Simulation summary

a-InGaO (In:Ga = 1:2), Ga atom (bonded to 4 O at 1.83 to 1.85 Å), undefected host, quenched structure no. 6; LAK on r2SCAN geometries (remark: such values missed their lab check; a learned potential made the glass); ⁷¹Ga quadrupolar coupling constant C_Q: 16.9 MHz
amorphous indium gallium zinc oxide with an atomic ratio of In:Ga:Zn = 2:1:3, In atom (bonded to 6 O; 3.81 Å from the defect) at an O vacancy (charge +2; the missing O was bonded to 3 In and 1 Zn; nearest metals In at 2.2 Å, Zn at 2.4 Å, In at 2.4 Å, In at 2.5 Å and Zn at 2.8 Å); HSE06 on r2SCAN geometries (remark: such values missed their lab check, which had only other elements; a learned potential made the glass); C_Q (e²qQ/h) of ¹¹⁵In: -114 MHz
hydroxylated α-Al2O3(0001), with 15.3 bridging OH per nm², reaction O-H* + SiMeCl3 → O-SiMeCl2* + HCl (first ligand exchange), 1.37 nm² cell; transition-state theory on r2SCAN+rVV10 (remark: this method missed its lab check on barriers); log10 of the pseudo-first-order rate constant (s⁻¹) for reaction of a free site with the gas at 1 Torr and 100 °C: -7.3; log10 of the pseudo-first-order rate constant (s⁻¹) for reaction of a free site with the gas at 1 Torr and 200 °C: -5.6; log10 of the pseudo-first-order rate constant (s⁻¹) for reaction of a free site with the gas at 1 Torr and 300 °C: -4.5; log10 of the pseudo-first-order rate constant (s⁻¹) for reaction of a free site with the gas at 1 Torr and 400 °C: -3.7; log10 of the first-order rate constant in s⁻¹ for barrier crossing from the adsorbed state at 100 °C: -1.9; log10 of the first-order rate constant in s⁻¹ for barrier crossing from the adsorbed state at 200 °C: 1.1
wurtzite AlN (space group P63mc), Ga on Al's site next to Hf on Al's site, charge 0, spin 1/2, about C1 symmetry, nucleus: Ga with 4 N at 1.93 to 1.95 Å, part of the defect, 3.14 Å from the atom with the most spin; r2SCAN on HSE06 geometries (remark: rough, as it's sensitive to the k-mesh; the isotropic part lacks core polarization; in a test radical the isotropic part was over 25% off the all-electron value); A_iso(⁶⁹Ga): -10.4 MHz; b(⁶⁹Ga) (axial hf term, A∥ = a + 2b): -0.82 MHz